formula & theory & shortest distance to an Au atom at the transition state of the lowest-barrier hop [angstrom] & Δz from the clean surface's topmost atom, at the saddle point of the hop with the lowest activation energy [angstrom] & Bader charge in the transition state (TS) of the easiest hop [e] & magnitude of the Hirshfeld atomic spin population N↑ − N↓ of the adatom at the easiest hop's saddle point [μ_B] \\
\hline
single manganese adatom on gold (111) subjected to 3% in-plane biaxial compression & r2SCAN+rVV10 & 2.54 & 1.92 & 0.89 & 4.87 \\